gas-phase reaction MoO2Br2 + Si(NH2)4 → MoO2(NH2)Br + SiBr(NH2)3, second reactant: a molecular model of an amino group; surface modeled: silicon nitride
functional: r2SCAN-D4//ωB97X-D3(BJ)
remark: not checked against measurements; the pair has a much lower bound form, so the molecule may stay on the site instead
heat of reaction ΔH at 298 K: 8.7 kJ/mol

the gas-phase abstraction Si(CH3)4 + H → Si(CH2)(CH3)3 + H2
functional: r2SCAN-D4//ωB97X-D3(BJ)
heat of reaction ΔH at 298 K: -23.0 kJ/mol

vapor-phase abstraction reaction of Pt(CH3)2(CO)2 with chlorine atoms producing Pt(CH2)(CH3)(CO)2 and HCl
functional: PW6B95-D3(BJ)//ωB97X-D3(BJ)
remark: the same calculation in ωB97M-V missed its lab check on transition metals' reaction enthalpies
heat of reaction ΔH at 298 K: -24.2 kJ/mol

oxidative addition Ru(CH2CHCHCH2)(CO)2(g) + CH3CH2I(g) → Ru(CH2CHCHCH2)(C2H5)I(CO)2(g)
functional: PW6B95-D3(BJ)//ωB97X-D3(BJ)
remark: the same calculation in ωB97M-V missed its lab check on transition metals' reaction enthalpies; the path may end in a higher isomer of the product
heat of reaction ΔH at 298 K: -86.1 kJ/mol

exchange reaction Sc(C2H5)2Cl(g) + Zn(C2H5)2(g) → Sc(C2H5)3(g) + Zn(C2H5)Cl(g)
functional: CCSD(T)//ωB97X-D3(BJ)
remark: not checked against measurements
heat of reaction ΔH at 298 K: 81.0 kJ/mol

exchange reaction GaH2(CH3)(g) + AlH3(g) → GaH3(g) + AlH2(CH3)(g)
functional: CCSD(T)//ωB97X-D3(BJ)
remark: not checked against measurements
heat of reaction ΔH at 298 K: -7.2 kJ/mol

gas-phase oxidative addition of PH3 to Ru(dmbd)(CO)2 to give RuH(dmbd)(PH2)(CO)2, dmbd: 2,3-dimethylbutadiene
functional: ωB97M-V//ωB97X-D3(BJ)
remark: this method missed its lab check on transition metals' reaction enthalpies; a species has a lower, rearranged form
heat of reaction ΔH at 298 K: -60.1 kJ/mol
reaction Gibbs energy Δ_rG at 100 °C and 1 bar: 0.7 kJ/mol
reaction Gibbs energy Δ_rG at 200 °C and 1 bar: 16.7 kJ/mol
reaction Gibbs energy Δ_rG at 300 °C and 1 bar: 32.6 kJ/mol
reaction Gibbs energy Δ_rG at 400 °C and 1 bar: 48.1 kJ/mol

exchange reaction GeCl3CH3(g) + Al(CH3)3(g) → GeCl2(CH3)2(g) + Al(CH3)2Cl(g)
functional: CCSD(T)//ωB97X-D3(BJ)
remark: not checked against measurements
heat of reaction ΔH at 298 K: -107.4 kJ/mol

gas-phase reaction Rh(NH2)2F4 + NH3 → Rh(NH2)3F3 + HF
functional: ωB97M-V//ωB97X-D3(BJ)
remark: this method missed its lab check on transition metals' reaction enthalpies; spin-contaminated
heat of reaction ΔH at 298 K: -29.2 kJ/mol
reaction Gibbs energy Δ_rG at 100 °C and 1 bar: -29.0 kJ/mol
reaction Gibbs energy Δ_rG at 200 °C and 1 bar: -28.9 kJ/mol
reaction Gibbs energy Δ_rG at 300 °C and 1 bar: -28.9 kJ/mol
reaction Gibbs energy Δ_rG at 400 °C and 1 bar: -29.0 kJ/mol

the gas-phase protolysis SiHCl3 + PH3 → PH2SiHCl2 + HCl
functional: PBE0-D3(BJ)//ωB97X-D3(BJ)
heat of reaction ΔH at 298 K: 63.9 kJ/mol

the gas-phase insertion SiHCl3 + SiHCl → SiH2ClSiCl3
functional: ωB97M-V//ωB97X-D3(BJ)
heat of reaction ΔH at 298 K: -173.9 kJ/mol
reaction Gibbs energy Δ_rG at 100 °C and 1 bar: -113.4 kJ/mol
reaction Gibbs energy Δ_rG at 200 °C and 1 bar: -96.3 kJ/mol
reaction Gibbs energy Δ_rG at 300 °C and 1 bar: -79.4 kJ/mol
reaction Gibbs energy Δ_rG at 400 °C and 1 bar: -62.5 kJ/mol

the gas-phase ligand exchange Nb(CH3)2Cl3 + Al(CH3)3 → Nb(CH3)3Cl2 + Al(CH3)2Cl
functional: CCSD(T)//ωB97X-D3(BJ)
remark: not checked against measurements
heat of reaction ΔH at 298 K: -23.0 kJ/mol